Mg2ZnSe2S [Cmc2_1], point defect H_i by HSE06 hybrid DFT -> trap level Et − Ev (+1/-1) 2.15 eV, trap depth Ec − Et (+1/-1) 1.38 eV